Computed values

formula  space group  case  theory  remark  result  expt.
Al3P2As  P-4m2  -  AM05  doubtful: it includes the strain energy of another functional's geometry  formation energy -0.5 eV per atom  -
L12 TaRh3  Pm-3m  -3.6% uniaxial strain along [110], other dimensions held  PBEsol  -  lowest optical-branch frequency at the BZ center (negative for an imaginary mode) 135.0 cm^-1  -
AlGa2ScN4  Cmmm  +1% (010) biaxial strain  r2SCAN  -  calculated E_g^dir 0.925 eV  -
arsenopyrite-type FeSbS  -  -  r2SCAN  -  Debye temperature from elastic constants 497.7 K  -
Zn6S3Te2Se  C2  -  Stillinger-Weber (force field)  -  polycrystalline shear modulus in the Voigt-Reuss-Hill approximation 34.45 GPa; modulus of elasticity (Hill average) 90.81 GPa; frequency of the highest optical mode at Γ in the computed cell 427.6 cm^-1; ΔE_mix vs. P-4m2 Zn2STe and P-4m2 Zn2SSe 6.964 meV per atom; Poisson's ratio (Voigt–Reuss–Hill average) 0.318; aggregate compressional wave velocity V_P 5.139 km/s  -
GaCu3  Pm-3m  -  r2SCAN+D3(BJ)  -  calculated energy band gap 0.0 eV  -
Cd4ZnSTe4  R3m  -1% biaxial strain in the (11-20) plane  LDA  -  average volume per atom 30 A^3/atom  -
Mg2SeTe  P4/mmm  -  vdW-DF2  -  Debye temperature from elastic constants 305.0 K  -
Hf4AuGa  I422  -  PET-MAD-S 1.6 (machine-learned potential)  -  polycrystalline shear modulus in the Voigt-Reuss-Hill approximation 61.45 GPa; modulus of elasticity (Hill average) 156.9 GPa; c11 193.5 GPa; c12 74.43 GPa; c13 72.47 GPa; c33 231.3 GPa  -
AlAu2  Cmmm  -  RPA@r2SCAN  -  formation energy -0.2 eV per atom  AlAu2 (γ): formation enthalpy -104.7 kJ/mol
CuAg  Pm-3m  -  LDA  -  formation energy 0.1 eV per atom  -
Sb3O4I  P4/mmm  -  LDA  -  effective mass of electrons 0.19 m0  -
Ga3AlN4  P-43m  -  HSE06  -  calculated energy band gap 3.6 eV  Al0.25Ga0.75N (alloy): optical gap 4.2 eV (film, nanostructure, 10 K, approximate absorption edge, waveguide layer in GaN quantum dot heterostructure, photoluminescence excitation)
BeMg2Zn2Te5  R3m  -2.4% uniaxial strain along [1-100]  PBEsol  -  average volume per atom 28 A^3/atom  -
Rb2TeO3  P321  +1.5% (0001) biaxial strain  PBEsol  -  lowest optical-branch frequency at the BZ center (negative for an imaginary mode) 54.99 cm^-1  -
PtIrNiV  Pmmm  -  AM05  -  density of states within about 0.2 eV of the Fermi energy 1.107 states/eV per atom; average band velocity magnitude at E_F 2.285 10⁵ m/s; spin polarization around the Fermi energy 26.75 %; largest atomic spin magnetic moment 0.335 μB  -
BeHgS2  P-4m2  -  PBEsol  -  formation energy -0.6 eV per atom  -
Y2CN2O2  P63/mmc  +0.75% uniaxial strain parallel to [0001]  r2SCAN  -  average Poisson strain -0.229 %  -
BeS  P-3m1  (0001)-plane biaxial strain: -3%, cell clamped out of plane  r2SCAN+D3(BJ)  -  ΔE vs. the undeformed cell 21.09 meV per atom; mean biaxial stress (tension positive) -7.713 GPa  -
CdSiPBi  I212121  -1.2% uniaxial strain parallel to [010]  HSE06  -  calculated energy band gap 0.4 eV  -
NbSr2O4  I4/mmm  -  r2SCAN  -  average volume per atom 15 A^3/atom  -
CuAg3  Pmm2  -  PBEsol  -  intrinsic resistivity at 300 K 3 uOhm cm  -
AlInAsSb  Pmm2  -2.4% (100) biaxial strain  WC  -  calculated E_g^dir 0.362 eV  -
CaBaPI  R3m  -  PBEsol  -  effective mass of electrons 0.46 m0  -